Calculations on Sr₆S₅Se (space group C2/m) with MACE-MPA-0 (machine-learned potential) yield a Voigt–Reuss–Hill shear modulus of 31.53 GPa, a Hill-averaged Young's modulus of 77.12 GPa, a Poisson's ratio (Hill) of 0.223, a longitudinal sound speed in the polycrystalline material of 4.871 km s⁻¹, a v_t (polycrystal) of 2.909 km s⁻¹ and a Debye temperature from elastic wave velocities of 314.1 K.